formula & functional & remark & result \\
\hline
CHNH* → CH* + NH* on Mo(111) & rev-vdW-DF2 & this method missed its lab check & ETS − EIS, with the adsorbed reactant as initial state 0.39 eV \\
CHC(C)O* → CCO* + CH* on Rh(211) & RPBE//rev-vdW-DF2 & - & ETS − EIS, with the adsorbed reactant as initial state 1.11 eV \\
SiHCl* → SiH* + Cl* on Co/Si-terminated CoSi(100) & r2SCAN+rVV10//rev-vdW-DF2 & the same calculation in rev-vdW-DF2 missed its lab check; the slab's lower magnetic state isn't used & ETS − EIS, with the adsorbed reactant as initial state 0.20 eV \\
SiHI3(a) → SiHI2(a) + I(a) on the (110) face of CsCl-prototype RuSi terminated by both Ru and Si & optB88-vdW//rev-vdW-DF2 & the same calculation in rev-vdW-DF2 missed its lab check; it probably has a faster way to split; DFT didn't follow the whole path & ETS − EIS, with the adsorbed reactant as initial state 0.09 eV; apparent activation energy relative to the gas-phase reactant -1.06 eV \\